[r2SCAN+rVV10] bare Ru(0001) slab, surface Ru atom (bonded to H and 9 Ru, and to C of the adsorbate; 0.1 Å above the adsorbate-free surface's top heavy atom; one of 3 alike) beside reacted Ru(EtCp)2 (split into C14H16Ru (on Ru) and 2 × H (on Ru)), surface coverage 0.99 nm⁻² (remark: other products may be lower): Ru–H bond length = 1.88 angstrom, length of the shortest ruthenium–ruthenium bond = 2.62 angstrom, length of the longest ruthenium–ruthenium bond = 2.75 angstrom, substrate–adsorbate bond distance d(Ru–C) = 2.08 angstrom
[r2SCAN+rVV10] clean RuAl(110), surface Ru atom (bonded to H, 6 Al and 4 Ru, and to Si of the adsorbate; 0.2 Å above the adsorbate-free surface's top heavy atom) beside reacted SiH(NMe2)3 (split into C6H18N3Si (on Ru) and H (on Ru)), surface coverage 1.00 nm⁻² (remark: other products may be lower): Ru–H bond length = 1.75 angstrom, distance from Ru to its nearest bonded Al neighbour = 2.57 angstrom, longest Ru–Al bond length = 2.71 angstrom, length of the shortest ruthenium–ruthenium bond = 2.95 angstrom, length of the longest ruthenium–ruthenium bond = 3.08 angstrom, substrate–adsorbate bond distance d(Ru–Si) = 2.35 angstrom